Simulation summary

compound; system; functional; energy of the S = 2 state relative to the S = 3 state [kJ/mol]; energy of the S = 1 state relative to the S = 3 state [kJ/mol]; energy of the S = 4 state relative to the S = 3 state [kJ/mol]; energy of the S = 0 state relative to the S = 3 state [kJ/mol]
gaseous Ni3(hfac)6; from the crystal with space group P21/c, 4 formula units per primitive cell, an ordered model of a disordered crystal; r2SCAN on an unrelaxed geometry taken from a crystal; 73; 153; 240; 455